1. hexagonal lanthanum oxide (P-3m1, No. 164), Ir_La: r2SCAN with HSE06 band edges (remark: spin-orbit coupling matters here, and is left out; less sure for a partly filled d or f shell; r2SCAN misplaces the host's 4f levels; a charge may not be stable; the host's gap may be too narrow) transition level above valence band (+3/+2) 1.63 eV, transition level below conduction band (+3/+2) 3.66 eV, transition level above valence band (+2/+1) 1.84 eV, transition level below conduction band (+2/+1) 3.44 eV, transition level above valence band (+1/0) 1.96 eV, transition level below conduction band (+1/0) 3.32 eV
2. wurtzite AlN (P63mc), Re on Al's site, net spin 0 μB at charge +4 and 1 μB at charge +3: HISS (remark: an unsure charge correction; this method missed its lab check) transition level above valence band (+4/+3) 0.33 eV, transition level below conduction band (+4/+3) 6.29 eV
3. monoclinic zirconia, Y_Zr, net spin 1 μB at charge 0 and 0 μB at charge -1: DD-r2SCAN (remark: the same atoms are lower as another defect; the host itself traps this carrier about as well) transition level above valence band (0/-1) 0.93 eV, transition level below conduction band (0/-1) 5.08 eV
4. ordered Hf0.5Zr0.5O2 (Cmmm, No. 65), Pt_Hf: r2SCAN with HSE06 band edges (remark: spin-orbit coupling matters here, and is left out; less sure for a partly filled d or f shell; the host's gap may be too narrow) transition level above valence band (+2/+1) 0.64 eV, transition level below conduction band (+2/+1) 4.66 eV, transition level above valence band (+1/0) 1.04 eV, transition level below conduction band (+1/0) 4.25 eV, transition level above valence band (-2/-4) 3.77 eV, transition level below conduction band (-2/-4) 1.52 eV
5. MgO (Fm-3m), Ga on Mg's site next to N on O's site, in its lowest form at each charge: DFT-HSE06 (remark: the pair may not be bound; not checked against measurements) transition level above valence band (+2/+1) 0.38 eV, pressure coefficient of the transition level's height above the valence band (+2/+1) -21 meV/GPa, pressure coefficient of the transition level's depth below the conduction band (+2/+1) 85 meV/GPa
6. m-hafnium oxide, Vac_O-La_Hf complex, in its lowest form at each charge: DFT-HSE06 (remark: not checked against measurements) transition level above valence band (0/-1) 4.60 eV, pressure coefficient of the transition level's height above the valence band (0/-1) 10 meV/GPa, pressure coefficient of the transition level's depth below the conduction band (0/-1) -9 meV/GPa
7. 4H-silicon carbide, F_i-Vac_Si complex, on the quasi-cubic site of Si, net spin 1 μB at charge -2 and 0 μB at charge -3: DD-r2SCAN transition level above valence band (-2/-3) 3.12 eV, transition level below conduction band (-2/-3) 0.38 eV
8. orthorhombic antimony selenide, C_i: DD-RSH-CAM (remark: a lower state may be missing; this method missed its lab check) transition level above valence band (+4/+2) 0.31 eV, transition level below conduction band (+4/+2) 1.06 eV, transition level above valence band (+2/-2) 0.67 eV, transition level below conduction band (+2/-2) 0.71 eV
9. BN (F-43m), Zn on B's site, net spin 2 μB at charge +1 and 1 μB at charge 0: DFT-r2SCAN (remark: one charge would lose its carrier to a band; depends on the cell's size; this method missed its lab check) transition level above valence band (+1/0) -0.02 eV, transition level below conduction band (+1/0) 5.01 eV